Computed values

Mg3Au2Ag2(0001) slab in No. 166, 20.1 Å film
functional: HISS
remark: doubtful
work function: 3.8 eV

TaNiGe in Pnma, (100) surface, 6.2 Å film
functional: N12
work function: 4.5 eV